| Formula | System | Theory | Remark | Most-stable-site segregation energy, bulk CoSi2 same-site reference, negative when bound [eV] |
|---|---|---|---|---|
| Mn substituting for Si at the Σ11 (113)[1-10] symmetric tilt grain boundary in fluorite CoSi2 | 1.07 solute atoms per nm² | RPBE | not checked against measurements | -0.42 |